Simulation summary

When CuAuTe (Pnma) is calculated with DFT-r2SCAN, the calculated band gap is 0.0 eV.
When LiBeP (P63mc) is calculated with r2SCAN+rVV10, the shear modulus is 67 GPa and the Young's modulus is 158 GPa.
When Bi5Ir2O12 (C2/m) is calculated with DFT-r2SCAN, the shear modulus is 48 GPa and the Young's modulus is 128 GPa.
We ran DFT-HSE06 on O'3-NaNiO2 (C2/m) (temperature: 300) (remark: without scattering by spins) and found that its lattice thermal conductivity in its best direction at 300 K by the Boltzmann equation in HSE06 is 32.80 W/(m K), its mean lattice thermal conductivity with one isotope of each element at 300 K by the Boltzmann equation in HSE06 is 17.80 W/(m K), its lattice thermal conductivity along a at 300 K by the Boltzmann equation in HSE06 is 11.87 W/(m K), its lattice thermal conductivity along b at 300 K by the Boltzmann equation in HSE06 is 32.80 W/(m K) and its lattice thermal conductivity along c at 300 K by the Boltzmann equation in HSE06 is 7.84 W/(m K).